Calculated properties

At the DD-PBE0 on HSE06 geometries level, Hf on La's site next to a vacancy of La in hexagonal La2O3 in P-3m1 (charge -3, spin 1/2, about C1 symmetry, nucleus: La with 7 O at 2.38 to 2.82 Å, with the most spin) (remark: not fully relaxed; probably depends on the cell's size; the isotropic part lacks core polarization) shows an A$_{iso}$(¹³⁹La) of 9.49 MHz and an anisotropic ¹³⁹La hyperfine coupling constant b (A∥ = a + 2b) of 7.41 MHz.